ordered W0.9375Mo0.0625Rh3 [Fmm2]; r2SCAN meta-GGA; mean atomic volume: 14.0 Å3/atom
BaMo(PO4)2 [P-1]; r2SCAN+U; enthalpy of formation: -2.70 eV/atom
Cu2CdSnTe3S [Cm], (100) face; r2SCAN+rVV10 (remark: may be polar); surface energy σ: 0.50 J/m^2
LaCuOSe [P4/nmm], (001) face; r2SCAN meta-GGA; surface energy σ: 0.73 J/m^2
Cu2PdTe6 [P2_1/c], neutral V_Cu, Cu-rich; r2SCAN+rVV10; formation enthalpy: 0.39 eV
ThNb2O7 [Cmcm]; r2SCAN meta-GGA; mean atomic volume: 13.4 Å3/atom
Mo2O3 [R-3c], (0001) surface, on: cation; r2SCAN+U; adsorption energy for CO bound to a cationic metal or metalloid centre: -0.63 eV; adsorption energy for H2O bound to a cationic metal or metalloid centre: -0.89 eV; E_ads(CO) − E_ads(H2O) on a metal or metalloid ion: 0.26 eV
Pd2Cu [I4/mmm]; r2SCAN meta-GGA; enthalpy of formation: -0.08 eV/atom
FeIrO4 [I4_1md]; r2SCAN+rVV10; modulus of elasticity in shear: 85 GPa; Young's modulus of elasticity: 226 GPa
UOs2Si2 [I4/mmm]; r2SCAN meta-GGA; largest atom-resolved magnetic moment: 2.14 μ_B; magnetic polarization J: 0.00 T; spin polarization ratio at the Fermi energy (absolute value): 0.00 %; lowest energy among non-FM spin configurations, referenced to FM: -5 meV per magnetic atom
Y2Zr2N3 [C2/m]; DFT (PBEsol); total magnetic moment per atom: 0.00 μB/atom
CuAlTeS [I2_12_12_1]; r2SCAN+rVV10; density: 4.65 g/cm³; formation energy with respect to competing phases: 70 meV/atom; cohesive energy per atom: 3.98 eV/atom